{"formula": "Nb2Re2N3", "sg": "P63/mmc", "xc": "DFT (PBE)", "E_f [eV per atom]": -0.62}
{"formula": "BiNiReO6 (bismuth nickel rhenium oxide)", "sg": "Cc", "xc": "r2SCAN+U", "E_f [eV per atom]": -1.59}